Calculated properties

At the HSE06+D3(BJ) level, WMo2S6 (space group Cm, No. 8) shows a computed Eg of 1.40 eV.
According to r²SCAN+SOC, the (10-10) face of SrPtZn (space group P-62m, No. 189) (12.5 Å thin film) has an E_surf of 0.86 J m⁻².
At the r2SCAN level, HfZrMoZn (space group F-43m) shows a cell length a of 6.646 Å.
According to r²SCAN+rVV10, the (110) surface of Ta2Nb2CrN5 (space group I4mm) (8.6 Å film) (remark: not the ground state) has a total magnetic moment per atom of 0.27 μ_B/atom.
According to r2SCAN, Sn substituting for P (site 2 of 2) in Al3P2As (space group P21) (1 in 16) has a computed largest eigenvalue gap in the neighborhood of the Fermi level of 1.484 eV and a computed highest occupied to lowest unoccupied eigenvalue gap of 0.000 eV.
At the HISS level, the (100) face of Pd2PtSn2 (space group Cmc2_1, No. 36) (8.6 Å thin film) shows a vacuum work function of 4.70 eV.
At the HSE06 level, Zr6Al2P (space group P-62m, No. 189) shows an electronic density of states near the Fermi level (within about 0.2 eV) of 0.617 states/eV per atom.
At the rMS-RPBEl level, SrCaU2O8 (space group P2/m, No. 10) shows an E_form of -3.01 eV per atom.
According to MEAM (force field), the (110) face of AlN (aluminum nitride) (space group P4_2/mnm, No. 136) (9.4 Å thin film) has an E_surf of 1.65 J m⁻².
According to PBEsol, LaPd2SbP (space group P4/nmm, No. 129) has a cell volume per atom of 19.9 Å^3/atom.
According to MS-PBEl, the (11-20) face of NbIrCo (space group P6_3/mmc, No. 194) (8.4 Å thin film) has an electronic density of states near the Fermi level (within about 0.2 eV) of 0.842 states/eV per atom.
According to v2-sregTM, the (110) face of Mg2Rh (space group I4/mmm, No. 139) (11.2 Å thin film) (remark: doubtful) has an electronic density of states near the Fermi level (within about 0.2 eV) of 0.463 states/eV per atom.
At the vdW-DF3-opt2 level, HfV2P (space group Cmcm, No. 63) shows an electronic density of states near the Fermi level (within about 0.2 eV) of 0.498 states/eV per atom.
At the r2SCAN level, the (100) face of Pb4SnSSe4 (space group C2/m, No. 12) (12.3 Å thin film) shows an E_surf of 0.35 J m⁻².
At the DD-r²SCANH level, Cs2SrSnGeSe4 (space group Cm, No. 8) shows a computed Eg of 1.71 eV.
At the SOGGA level, zircon-type EuCrO4 shows a total magnetic moment per atom of 1.17 μ_B/atom.
At the r2SCAN level, the (001) face of ScPtAl (space group Pnma, No. 62) (7.5 Å thin film) shows a vacuum work function of 3.63 eV.
At the PBEsol+SOC level, the (100) face of Rh2CoSb (space group I4/mmm, No. 139) (3.9 Å thin film) shows a vacuum work function of 4.63 eV.
According to mBEEF, LaSc2Ni (space group P4/mmm) has an electronic density of states near the Fermi level (within about 0.2 eV) of 1.133 states/eV per atom and a mean Fermi velocity ⟨vF⟩ of 3.242 10⁵ m/s.
According to rVV10, a tantalum atom occupying a hafnium lattice site (Ta_Hf) (site 4 of 4) in Hf4ZrS2Se8 (space group P3m1, No. 156) (1/12 substitution) (remark: doubtful: the moment doesn't fit the electron count, so bands are partly filled on this k-mesh) has a net spin magnetisation per cell of 0.578 Bohr magnetons and a largest single-site spin moment (m_max) of 0.216 Bohr magnetons.
At the PBEsol level, the (100) face of Cd5SSe4 (space group I-4, No. 82) (4.8 Å thin film) shows a conduction band minimum below the vacuum level of 4.37 eV.
According to PBEsol+DMFT, Li substituting for Si in Fe3Si (space group Fm-3m) (1 in 8) has a largest long-lived d-shell local moment in the paramagnetic state of 2.243 Bohr magnetons and a largest instantaneous d-shell magnetic moment of 2.544 Bohr magnetons.
At the HSE06 level, Ca3Ag2F8 (space group P2/m, No. 10) shows a separation of the closest pair of atoms of 2.233 Å.
According to r2SCAN, a neutral tantalum antisite on the vanadium site (Ta_V) in Ta2V3W (space group R-3m, No. 166) (24-atom supercell, elemental reference states) has a defect formation enthalpy ΔHf of 0.56 eV.